Computed values

[ωB97X-D3(BJ)] gaseous TiCpMe2⁻, triplet, anion of: (cyclopentadienyl)dimethyltitanium: Hirshfeld charge q(Ti) = 0.21 e, Hirshfeld fragment charge of Cp = -0.40 e, Hirshfeld charge on each CH3 ligand = -0.40 e, integrated spin density on the Ti atom (Hirshfeld partitioning) = 1.69, Cp spin population (Hirshfeld) = 0.22, Hirshfeld spin on each CH₃ ligand = 0.04
[r²SCAN-D4//ωB97X-D3(BJ)] gaseous WF4(OH), name: tetrafluoro(hydroxo)tungsten (remark: not checked against measurements; a ground state's spin is unsure): adiabatic electron affinity EA_ad = 1.55 eV, VDE (anion) = 2.23 eV
[GGA-PBEsol] perovskite (SrTiO3)_8 containing 4 Sr-site Y and 4 Ti-site Al, space group P1, single quasi-random configuration, relaxed stress-free cell, referred to pseudocubic axes a ≤ b ≤ c (remark: not checked against measurements): lattice parameter a = 3.776 Å, b = 3.793 Å, c lattice parameter = 3.803 Å, V_cell/Z = 54.47 Å³, mean bridging-anion bond angle between neighbouring octahedra = 158.2 °, maximum deviation from 90° of the angles between lattice vectors = 0.6 °
[PBEsol on r²SCAN geometries] an extra Ru atom in amorphous Ni50Zr50, relaxed from the largest voids, mean over sites (remark: the same calculation in r2SCAN missed its lab check; a learned potential made the glass; other atoms move most in some hops; some hops don't start from their lowest state; single hops understate the barrier to diffusion): lowest barrier for a single hop = 0.87 eV
[DD-PBE0] an O vacancy in amorphous Ga-Zn oxide (Ga:Zn = 1:1), 162-atom sample no. 7 (remark: a learned potential made the glass; not checked against measurements): energy separation EC − ET for the +2/0 transition between the lowest-energy sites of the two charge states = 0.62 eV
[CCSD(T)//ωB97X-D3(BJ)] gas-phase dissociative ionization e⁻ + MoO(Me-amd) → MoO + Me-amd⁺ (rearranged) + 2 e⁻, Me-amd: N,N'-dimethylacetamidinato (remark: not checked against measurements; some of this molecule's thresholds have a large triples correction): 0 K thermochemical threshold energy = 12.94 eV
[ωB97M-V//PBE0-D3(BJ)] gaseous MoF4Cl: multiplicity of the most stable spin state = 2
[a mean-field microkinetic model on r²SCAN+rVV10//rev-vdW-DF2 (worse than guessing on published processes)] thermal ALD cycle RuOF4 / purge / Zn(C2H5)2 / purge for Ru on Ru(0001), doses: 10 Pa for 2 s then 100 Pa for 10 s, with 5 s purges (remark: this model missed its lab check; the cycles deposit an excess of the co-reactant's metal, with solid C favoured; the co-reactant alone keeps depositing its own metal; the outcome rests on a by-product's vapour pressure, which is very unsure): net number of Ru atoms deposited per unit area per cycle at 300 °C = 0.016 atoms/nm²
[ωB97X-D3(BJ)] the gas-phase ligand exchange SiCl4 + Al(CH3)3 → SiCl3CH3 + Al(CH3)2Cl: activation entropy at 298 K and 1 bar relative to the separated reactants on the singlet surface = -179.8 J/(mol K), ΔE_ZPE (singlet TS minus separated reactants) = 8.4 kJ mol⁻¹
[LC-ωPBE-D3(BJ)/SMD//B3LYP-D4] H2SO4-promoted Si–N hydrolysis of the silicon nitride model cluster Si(OH)3-N(SiH3)2 in water, 3 extra explicit H2O, [preassociated etchant] = 1 M, associative mechanism (remark: this method missed its lab check; ωB97M-V's Si-N barriers are far below those from measured etch rates): largest free energy barrier at 25 °C measured from the reactants or any preceding minimum = 51.7 kJ mol⁻¹, log10 k (Eyring, per bond, k in s⁻¹, 25 °C, 1 M preassociated etchant) = 3.7
[RPBE//rev-vdW-DF2] CH3CH(CH3)NCHCHNC(CH2)CH3(ads) on NiAl(110) with Al/Ni termination (remark: the same calculation in rev-vdW-DF2 missed its lab check): adsorption energy E_ads (negative = bound) = -0.03 eV, ΔEf (vs. CH4(g), NH3(g), H2(g)) = 10.81 eV
[HSE] an O vacancy near the interface of SiO2 on the polar faces of GaN, 4.4 Å into the amorphous SiO2 from interface 1, the Ga face, (0001), of GaN against SiO2, at a site bonded to 2 Si (remark: one site in one model; one charge is only metastable; the defect moves or rebonds away from this site; a nearby site is lower; a lower state of another sort isn't counted; not converged with the cell's size; this method missed its lab check): Fermi level position above the GaN VBM where the stable charge state changes between +2 and +1 = 6.12 eV, depth of the (+2/+1) level below the GaN conduction band minimum = -2.91 eV, defect level (+2/+1) above EV of a-SiO2 = 7.18 eV, energy from the +2/+1 transition level up to the amorphous SiO2 CBM = 0.29 eV
[harmonic transition-state theory on RPBE//rev-vdW-DF2] the reaction SiI3N(CH3)2* → N(CH3)2* + SiI3* on Si-terminated tetragonal MoSi2(112) (remark: only an estimate, as no saddle converged; further bonds break past the saddle; the reactant is unbound in this method, so this means little): 200 °C forward rate constant, log10(k/s⁻¹) = 8.1, 300 °C forward rate constant, log10(k/s⁻¹) = 9.2, 400 °C forward rate constant, log10(k/s⁻¹) = 9.9
[r²SCAN] InGaZnO4 with an amorphous structure, O atom (bonded to 1 Ga and 2 Zn; 2.13 Å from the defect) at interstitial H (charge -1; as a hydroxyl; nearest metals Zn at 2.4 Å, Zn at 2.6 Å, In at 2.8 Å, In at 2.8 Å and In at 2.9 Å) (remark: such values missed their lab check; a learned potential made the glass; it may ionize in a larger cell; metals trap two of the electrons, and in HSE06 such forms are almost never as stable as charge +1): ¹⁷O quadrupolar coupling constant C_Q = 4.98 MHz, asymmetry parameter η of the electric field gradient tensor = 0.43
[r²SCAN] amorphous 2:1:1 indium-gallium-zinc oxide, O atom (bonded to 2 In and 1 Zn; 3.52 Å from the defect) at an O vacancy (charge 0; the missing O was bonded to 3 In and 1 Zn; nearest metals In at 1.8 Å, In at 2.0 Å, Zn at 2.1 Å, In at 2.6 Å and Ga at 3.3 Å) (remark: such values missed their lab check; a learned potential made the glass): ¹⁷O quadrupolar coupling constant C_Q = 4.60 MHz, asymmetry parameter η of the electric field gradient tensor = 0.58
[DD-PBE0 on HSE06 geometries] 4H-silicon carbide (P63mc, hexagonal), substitutional As impurity at the Si site neighboring a substitutional O impurity at the C site, 4H polytype, charge +2, spin 1/2, on the hexagonal site of C and the quasi-cubic site of Si, about Cs symmetry, nucleus: C with 4 Si at 1.86 to 1.90 Å, 4.62 Å from the atom with the most spin, mean of 2 alike: carbon-13 contact hyperfine coupling = 12.8 MHz, axial component b of the carbon-13 hyperfine tensor (A∥ = a + 2b) = 1.86 MHz, net spin within the atom's Voronoi cell = 0.018 electrons
[r²SCAN] non-crystalline In-Ga oxide of metal composition In:Ga = 1:1, In atom (bonded to 5 O; to 6 O without the defect; 2.38 Å from the defect) at an O vacancy holding one H (charge -1; as H on metal; the missing O was bonded to 2 In and 1 Ga; nearest metals Ga at 1.7 Å, In at 2.3 Å, In at 2.4 Å, Ga at 3.1 Å and In at 3.2 Å) (remark: not checked against measurements; a learned potential made the glass; metals trap two of the electrons, and in HSE06 such forms are almost never as stable as charge +1; without the cell's charged background, about 0.2 eV higher per unit of positive charge; with the core hole its sign may differ): In 1s XPS binding energy shift (initial-state approximation) referenced to the mean of all In sites in the defect-free film = -0.01 eV, In 1s binding energy shift without final-state effects, relative to the same atom in the absence of the defect = 0.04 eV
[r²SCAN+rVV10] previously adsorbate-free (110) face of InP loaded with 2.0 HF per square nanometer, 1.47 nm² supercell (remark: a rebuilt layer, which a real surface needn't reach): number of cleaved back bonds in the supercell = 2
[r²SCAN-D4//ωB97X-D3(BJ)] the gas-phase dissociation GeMe3(OSiH3) → GeMe2(OSiH3) + CH3 (remark: not checked against measurements): bond dissociation energy at 0 K = 3.16 eV
[DFT-LDA] Sr3Ti2O7:La,Al (RP structure, 1 La_Sr and 1 Al_Ti per 2 f.u.), lowest arrangement found, stress-free, space group Pm, the ideal Ruddlesden-Popper cell's axes a ≤ b (remark: the same calculation in PBEsol on the r2SCAN+rVV10 structure missed its lab check; its symmetry isn't settled): ε∞ along a = 5.19, optical dielectric constant along the b axis = 5.19, ε∞ along c = 5.09
[r²SCAN+rVV10//rev-vdW-DF2] cleavage of fluorine from surface-bound SiF4, with SiF3 and F both staying adsorbed, on CoSi2(111) terminated by silicon (remark: not checked against measurements): ΔE_rxn (species adsorbed separately) = -0.56 eV
[rev-vdW-DF2//r²SCAN+rVV10] Si0.5Ge0.5(100)-(2×1) with one F per dimer atom, etch step (*Si)GeF3 + F2(g) → *SiF + GeF4(g) (F2 breaking the last Ge-Si back bond; once the site has reacted with 2 F2), four-coordinate germanium site, initial bond distances 1.70, 1.74 and 1.75 Å to fluorine and 2.38 Å to silicon, 1.22 nm² cell (remark: not checked against measurements; one random arrangement of the alloy): energy of adsorption before the reaction step (negative if bound) = -0.08 eV, ΔEr from isolated reactants to desorbed products = -6.04 eV
[transition-state theory with Eckart tunneling on r²SCAN-D4//ωB97X-D3(BJ)] the gas-phase reaction Hf(MeCp)2(CH3)2 + cyclo[OSiH2OSiH2] → Hf(OSiH2OSiH2CH3)(MeCp)2(CH3), second reactant: a molecular model of a siloxane ring of two Si; surface modeled: silica (remark: not checked against measurements; overstated, as the saddle lies below the reactants): decadic logarithm of the reaction rate constant in cm³ per molecule per second at 100 °C in the high-pressure limit = -18.3, decadic logarithm of the reaction rate constant in cm³ per molecule per second at 200 °C in the high-pressure limit = -18.0, decadic logarithm of the reaction rate constant in cm³ per molecule per second at 300 °C in the high-pressure limit = -17.7, decadic logarithm of the reaction rate constant in cm³ per molecule per second at 400 °C in the high-pressure limit = -17.5
[r²SCAN] Pb (Fm-3m), inclusion of four hexagonally stacked layers on (111), both faces together (remark: not checked against measurements): planar fault energy = 117 mJ/m², unrelaxed fault energy = 122 mJ/m²
[B3LYP-D4/C-PCM] Si(OH)F2-OSiH3 cluster model of SiO2 at the first transition state of silicon–oxygen bond scission by HF2⁻ in water, 6 further explicit waters, etchant at 1 mol/L, associative path; at this point: Si-F forms: silicon–oxygen separation along the bond to the leaving group = 1.618 Å, abs(ν_imag) = 136 cm^-1, incipient Si–F bond length = 2.324 Å, angle between the incoming and leaving groups at the reaction center = 80 °
[r²SCAN+rVV10] cluster of 4 Rh atoms on the bare monoclinic HfO2(-111) surface, lowest-energy 3D or upright configuration: minimum Rh–Rh distance within the cluster = 2.40 Å, minimum distance to surface O atoms = 2.15 Å, total Bader charge of the cluster = 0.06 e, cluster net spin magnetic moment from Hirshfeld analysis = 1.8 μB, cluster–substrate binding energy excluding the relaxation of the detached cluster (positive = bound) = 5.69 eV
[HSE] ZrSiO4 (I41/amd), vacancy of O next to a vacancy of Zr, in its lowest form at each charge (remark: not checked against measurements): (0/-2) defect level above the top of the valence band = 1.70 eV, pressure coefficient of the (0/-2) charge transition level with respect to the valence band edge = 11 meV/GPa, d(EC − ET)/dp, 0/-2 level = 16 meV/GPa
[transition-state theory on r²SCAN+rVV10] methylated amorphous SiO2 with 2.8 Si-CH3/nm² and 1.4 OH/nm² (model of SiOCH), reaction C2H3O2* + NH3 → AcOH + NH2* at a full inhibitor layer of acetic acid (bound by AcOH + OH* → C2H3O2* + H2O; 0.7 per nm²), at a gas pressure of 10 Pa, in a 1.45 nm² simulation cell (remark: this method missed its lab check on layers' densities and losses; one patch of a glass that a learned potential made; the slab may have a lower form): log10 of the net rate per site in s⁻¹ at 150 °C, ignoring competing reactions = -3.3, log10 of the net rate per site in s⁻¹ at 250 °C, ignoring competing reactions = -2.7, log10 of the net rate per site in s⁻¹ at 350 °C, ignoring competing reactions = -2.2, log10 of the net rate per site in s⁻¹ at 450 °C, ignoring competing reactions = -1.8
[GGA-PBEsol] perovskite BaZrO3, (001) film at 0% biaxial strain, space group C2/m (remark: not checked against measurements; its symmetry isn't settled): softest optical mode frequency at Γ (20 atoms per cell, LO-TO splitting not included) = 16 cm^-1, highest Γ-point optical phonon frequency (20-atom cell, without LO-TO splitting) = 787 cm^-1
[r²SCAN+rVV10] hydroxylated rutile SnO2(110), with 4.7 terminal OH and 4.7 bridging OH per nm², after adsorbing 3.1 HF per nm², 1.29 nm² supercell (remark: sensitive to the slab's thickness): Bader charge state (average net charge) of newly added H attached to 1 O = 0.62 e, average H–O bond length of added H bonded to 1 O = 0.968 Å
[DD-r²SCAN] gallium nitride (GaN), gallium–nitrogen divacancy, total magnetic moment 0 μB for q = 0 and 1 μB for q = -1: mass-weighted atomic displacement between the relaxed 0 and -1 charge states = 8.15 amu^½ Å, maximum ionic displacement between the 0 and -1 charge states = 0.56 Å
[rev-vdW-DF2] surface reaction Mo(C2H5)Cl3* + H* ⟶ MoCl3* + C2H6* on the Mo(110) slab (remark: this method puts whole depositions too far uphill; a bond is so stretched that an adsorbate may be little more than its pieces): ΔE_rxn (species adsorbed separately) = 0.99 eV